When the splitting of surface-bound OH into adsorbed hydrogen and oxygen atoms on Mo(111) is calculated with optB88-vdW//rev-vdW-DF2 (remark: not checked against measurements), the energy of reaction with all species adsorbed separately is -0.60 eV.
When the reaction O-H* + Ru(C6H6)(chd) → O-Ru(C6H6)(chd·H)* (Ru(C6H6)(chd) = (benzene)(1,3-cyclohexadiene)ruthenium) on SiOCH model surface of methylated a-SiO2 (2.8 Si-CH3/nm², 1.4 OH/nm²) (1.45 nm² of surface per supercell) is calculated with r2SCAN+rVV10 (remark: not checked against measurements; one patch of a glass that a learned potential made; the slab may have a lower form), the reaction energy before product desorption, relative to the separated reactants is -0.76 eV.
We ran RPBE//rev-vdW-DF2 on the surface reaction AlH(CH3)* → Al(CH3)* + H* on the Al-terminated γ-TiAl(110) surface (remark: this method puts whole depositions too far uphill) and found that its energy of reaction with all species adsorbed separately is -0.46 eV.
When Al(CH2CHCH2)Cl* → Al(CH2CHCH2)* + Cl* on Al/Rh-terminated RhAl(110) is calculated with optB88-vdW//rev-vdW-DF2 (remark: this method puts whole depositions too far uphill), the energy of reaction with all species adsorbed separately is 0.48 eV.
When CH2CHC(O)CHCHCHC* → CH2CHC(O)CHCCHC* + H* on Rh(111) is calculated with r2SCAN+rVV10//rev-vdW-DF2 (remark: not checked against measurements; the slab's lower magnetic state isn't used), the energy of reaction with all species adsorbed separately is -0.02 eV.
We ran RPBE//rev-vdW-DF2 on the reaction CH2C* → CH2* + C* on Si-terminated NbSi2(10-12) (remark: not checked against measurements) and found that its energy of reaction with all species adsorbed separately is 0.47 eV.
When the reaction B-N + HF → B-F + H-N of one molecule with one B-N bond in Si28B24N54C8H10 model of amorphous SiBCN with 8 at.% hydrogen (at one 1.44 Å bond picked for a low transition state, with the attacked B bonded to 3 N, and the leaving N to 1 H, 1 B and 1 Si at angles of 116° and 118° to the bond) is calculated with rev-vdW-DF2 on r2SCAN+rVV10 geometries (remark: the same calculation in r2SCAN+rVV10 missed its lab check on reaction energies; the glass is a bond-switching model; this glass's gap and easiest reactions may be those of defects; the attacked bond doesn't fully break), the overall reaction energy from the free gas molecule and guest-free glass to the product (negative if downhill) is -1.03 eV.
When the dissociation of SiH3N(C(CH3)(NCH3))(CH3)* into SiH2N(C(CH3)(NCH3))(CH3)* and H* on Ni/Si-terminated NiSi(111) is calculated with rev-vdW-DF2 (remark: not checked against measurements), the energy of reaction with all species adsorbed separately is -0.77 eV.
When the dissociation of adsorbed SiF3N(CH3)2 into adsorbed SiF2N(CH3)2 and F on Mo/Si-terminated tetragonal MoSi2(110) is calculated with rev-vdW-DF2 (remark: not checked against measurements), the energy of reaction with all species adsorbed separately is -0.53 eV.
We ran optB88-vdW//rev-vdW-DF2 on the reaction BOC(CH3)(CHC(CH3)(O))* → acac* + B* on Ir(111) (acac: acetylacetonate) (remark: not checked against measurements) and found that its energy of reaction with all species adsorbed separately is 0.97 eV.
We ran rev-vdW-DF2 on BF2* → BF* + F* on W(110) (remark: not checked against measurements) and found that its energy of reaction with all species adsorbed separately is -0.57 eV.
We ran HSE06-D3(BJ)//r2SCAN+rVV10 on the reaction Cl* + H* → HCl(g) (recombinative desorption) at the two atoms of one dimer (Si-Cl and Si-H) on otherwise clean Si(001)-2×1 with an in-plane strain of +3.0% (slab model with a 2.51 nm² lateral cell) (remark: not checked against measurements; a bare dimer is flat rather than buckled in some state; on this stretched face a flat dimer may be lower) and found that its net reaction energy to the desorbed, separated products is 2.92 eV.
We ran rev-vdW-DF2 on the bimolecular surface reaction of Al(CH3)3 and RuCl4 adsorbates to Al(CH3)3Cl and RuCl3 adsorbates on the (0001) face of ruthenium (remark: this method puts whole depositions too far uphill; a bond is so stretched that an adsorbate may be little more than its pieces) and found that its energy of reaction with all species adsorbed separately is -0.34 eV.
We ran r2SCAN+rVV10//rev-vdW-DF2 on the decomposition of adsorbed SiCl2 to adsorbed SiCl and adsorbed Cl on silicon-terminated TiSi(210) (indexed with b < c < a) (remark: not checked against measurements) and found that its energy of reaction with all species adsorbed separately is 0.02 eV.
We ran rev-vdW-DF2 on the reaction SiH2* → SiH* + H* on Cu(111) (remark: not checked against measurements) and found that its energy of reaction with all species adsorbed separately is -0.03 eV.
We ran r2SCAN+rVV10 on the reaction Ru(chd)(CO)3 → Ru(chd)(CO)2* + CO (Ru(chd)(CO)3 = tricarbonyl(1,3-cyclohexadiene)ruthenium) on amorphous MoO3 with an OH density of 4.1 nm⁻², as a model of native Mo oxide (1.46 nm² of surface per supercell) (remark: not checked against measurements; one patch of a glass that a learned potential made) and found that its reaction energy from the separated reactants to the separated products is 0.09 eV.
We ran r2SCAN+rVV10//rev-vdW-DF2 on the reaction CHCHCCHC* → CCHCCHC* + H* on Ni(111) (remark: not checked against measurements) and found that its energy of reaction with all species adsorbed separately is 0.19 eV.
When the reaction O-[C6H15Si]* + MoO2Cl2 → O-MoOCl2(O[C6H15Si])* at a full inhibitor layer of butyl(dimethylamino)dimethylsilane (bound by SiMe2(nBu)(NMe2) + H* → SiC6H15* + C2H7N; 2.7 per nm²) on a-Al2O3 with an OH site density of 7.2 sites/nm² (1.11 nm² of surface per supercell) is calculated with rev-vdW-DF2//r2SCAN+rVV10 (remark: not checked against measurements; one patch of a glass that a learned potential made; the slab has a lower form), the reaction energy before product desorption, relative to the separated reactants is -0.55 eV.
We ran r2SCAN+rVV10//rev-vdW-DF2 on the reaction Al(N(CH3)2)(Me-amd)* → Al(Me-amd)* + N(CH3)2* on Al-terminated θ-CuAl2(001) (Me-amd: N,N'-dimethylacetamidinate) (remark: this method puts whole depositions too far uphill) and found that its energy of reaction with all species adsorbed separately is 0.16 eV.
We ran RPBE//rev-vdW-DF2 on the reaction HfI* → Hf* + I* on Si-terminated HfSi(210) (axes b < c < a) (remark: this method puts whole depositions too far uphill) and found that its energy of reaction with all species adsorbed separately is 0.98 eV.
When the reaction N-H* + Ru(dmpd)2 → N-Ru(dmpd)* + Hdmpd (Ru(dmpd)2 = bis(2,4-dimethylpentadienyl)ruthenium) at a full inhibitor layer of acetic acid (bound by AcOH + NH2* → C2H3O2* + NH3; 4.3 per nm²) on amorphous Si3N4 surface with 4.3 NH2 nm⁻² and 4.3 NH nm⁻² (1.16 nm² of surface per supercell) is calculated with rev-vdW-DF2//r2SCAN+rVV10 (remark: not checked against measurements; its edge-sharing tetrahedra may be unusually reactive; one patch of a glass that a learned potential made; the slab has a lower form), the reaction energy from the separated reactants to the separated products is 1.73 eV.
When the reaction Ru(acac)2(CO)2* → Ru(acac)(CO)2* + acac* on Ru/Si-terminated CsCl-type RuSi(110) (acac: acetylacetonate) is calculated with RPBE//rev-vdW-DF2 (remark: this method puts whole depositions too far uphill), the energy of reaction with all species adsorbed separately is -0.94 eV.
When the reaction SiH2CH2CHCH2* → CH2CHCH2* + SiH2* on Co/Si-terminated CoSi(100) is calculated with r2SCAN+rVV10//rev-vdW-DF2 (remark: not checked against measurements; the slab's lower magnetic state isn't used), the energy of reaction with all species adsorbed separately is 0.27 eV.
We ran rev-vdW-DF2 on the reaction TiF* → Ti* + F* on Si-terminated C49-TiSi2(021) (axes a < c < b) (remark: this method puts whole depositions too far uphill) and found that its energy of reaction with all species adsorbed separately is 0.89 eV.
When the surface step AlH(CH3)2Br* + TaBr4* → Ta(CH3)Br4* + AlH(CH3)Br* on the aluminum-terminated (110) face of Al3Ta is calculated with r2SCAN+rVV10//rev-vdW-DF2 (remark: this method puts whole depositions too far uphill), the energy of reaction with all species adsorbed separately is 0.30 eV.
We ran rev-vdW-DF2//r2SCAN+rVV10 on the reaction Cl* + H* → HCl(g) (recombinative desorption) at neighbouring atoms of two dimers in one row (Si-Cl and Si-H) on otherwise clean Si(001)-2×1 with one C atom in the nearest like top site not bonded to the site (slab model with a 2.36 nm² lateral cell) (remark: not checked against measurements; a state with two lone dangling bonds may have a lower, spin-polarized form) and found that its net reaction energy to the desorbed, separated products is 2.38 eV.
When the reaction Ir(cod)* → Ir* + cod* on Si-terminated IrSi(011) (axes b < a < c) (cod: 1,5-cyclooctadiene) is calculated with rev-vdW-DF2 (remark: this method puts whole depositions too far uphill), the energy of reaction with all species adsorbed separately is 1.41 eV.
We ran r2SCAN+rVV10//rev-vdW-DF2 on Ti(NH3)Br2* → Ti(NH3)Br* + Br* on N/Ti-terminated TiN(100) (remark: this method puts whole depositions too far uphill) and found that its energy of reaction with all species adsorbed separately is 0.93 eV.
When the reaction Y-O + HF → Y-F + H-O of one molecule with one Y-O bond in a-Y2Si2O7 (one reaction site selected for a low transition state, bond length 2.41 Å, 8 O on the attacked Y, 1 Si and 3 Y on the leaving O, angles to that bond at O of 96°, 101° and 151°) is calculated with r2SCAN on r2SCAN+rVV10 geometries (remark: the same calculation in r2SCAN+rVV10 missed its lab check on reaction energies; a learned potential made the glass; other bonds change too; the search is unsure in glasses with a metal; the molecule falls apart with no barrier; the attacked bond doesn't fully break), the overall reaction energy from the free gas molecule and guest-free glass to the product (negative if downhill) is -1.52 eV.
We ran rev-vdW-DF2 on the dissociation step *CH3N(C)CHC → *CH3NC + *CHC on the (110) facet of CoAl terminated by both Al and Co (remark: not checked against measurements; the program warned about an electronic state) and found that its energy of reaction with all species adsorbed separately is 0.28 eV.
We ran rev-vdW-DF2 on CH2CHCHC(a) → CHCHCHC(a) + H(a) on the Al-terminated (100) face of RuAl (remark: not checked against measurements) and found that its energy of reaction with all species adsorbed separately is 0.55 eV.
When the reaction Al(N(CH3)2)3Cl* → Al(N(CH3)2)2Cl* + N(CH3)2* on Al/Sc-terminated Al3Sc(111) is calculated with r2SCAN+rVV10//rev-vdW-DF2 (remark: this method puts whole depositions too far uphill), the energy of reaction with all species adsorbed separately is -0.05 eV.